DFT results

Within r²SCAN+rVV10, silver gold indium selenide (AgAuIn2Se4) (space group I-42m) is found to have a DOS(E_F) (with SOC) of 0.00 per eV per atom.